Task: estimate the r²SCAN result for HgGa2S4 (Aem2) (remark: doubtful).
Answer: hole eff. mass (directional harmonic avg.) 0.934 m₀